Simulation summary

| crystal | case | functional | remark | conduction band minimum below the vacuum level [eV] |
|---|---|---|---|---|
| GeSnS4 | sheet, on the lattice of GeSnSe4 | HSE06+D3(BJ) | - | 5.52 |
| ZrSSe | two-dimensional (2D) nanosheet | DFT (LDA) | doubtful | 5.34 |
| MoSSe | two-dimensional (2D) nanosheet | DFT-r2SCAN | doubtful | 4.02 |
| WSeTe | two-dimensional (2D) nanosheet, +0.5% biaxial strain in its plane | DFT-PBEsol | doubtful | 3.91 |
| GaTe | sheet | DFT-PBEsol | - | 3.82 |
| WMoS2Te2 | two-dimensional (2D) nanosheet | DFT (LDA) | doubtful | 4.94 |
| GaS | two-dimensional (2D) nanosheet, on the lattice of GaSe | DFT-PBEsol | - | 4.54 |
| Bi2As2SeS3Te2 | two-dimensional (2D) nanosheet, on the lattice of Bi2Sb2SeS3Te2 | DFT-PBE | doubtful | 5.09 |